Calculated properties

## Zn3BeSe4 (space group P-43m), Cu on Be's site
r²SCAN, against HSE06's band edges results
acceptor level above the VBM: 1.19 eV
trap depth of the deepest defect level, relative to the nearest band edge: 1.19 eV

## Tl5Ag4Te4 (space group C2/m)
r²SCAN+rVV10 results
crystal density: 8.74 g/cm³
energy above the lowest-energy combination of other phases: 82 meV atom⁻¹
cohesive energy of the solid: 2.82 eV/atom
density of states at the Fermi level: 0.17 per eV per atom

## La4N3F (space group Cmmm)
r2SCAN meta-GGA results
rigidity modulus: 61 GPa
E-modulus: 155 GPa

## Ag8Zn4Sc3MoF28 (space group Pm), (10-1) surface
r2SCAN meta-GGA results
remark: may be polar
surface energy per unit area: 0.47 J/m²

## RuTaO4 (space group C2/m)
r2SCAN meta-GGA results
enthalpy of formation: -2.14 eV/atom

## Rb3NaW2O8 (space group P-3m1)
HSE06 hybrid DFT results
calculated band-gap energy: 6.60 eV

## Li3Rh2Zn4 (space group P-3m1)
r2SCAN meta-GGA results
rigidity modulus: 36 GPa
E-modulus: 95 GPa

## ordered Sr0.75Ca0.25O (space group Pm-3m), interstitial manganese atom (Mn_i)
r²SCAN, against HSE06's band edges results
E_C − E_D: 0.73 eV
acceptor level above the VBM: 4.81 eV
trap depth of the deepest defect level, relative to the nearest band edge: 1.54 eV

## Li2Ni12P7 (space group P-6)
r2SCAN meta-GGA results
rigidity modulus: 51 GPa
E-modulus: 140 GPa

## Ag2ZnSnTe2S2 (010) (space group Fmm2)
RPBE results
remark: relaxed again to a volume 10% larger than its try's
RPBE adsorption energy of H: -0.26 eV

## Sc2BiTe (space group P-6m2), (10-11) surface
r²SCAN+rVV10 results
surface energy per unit area: 1.04 J/m²

## Hf3GeO8 (space group I-42m), interstitial lithium atom (Li_i)
the study of a defect (r²SCAN, against HSE06's band edges) results
defect formation energy at mid-gap under the most favorable growth conditions: 1.62 eV
E_f(Li_i) at E_F = E_VBM + E_g/2 with μ_Li at its elemental value: -0.59 eV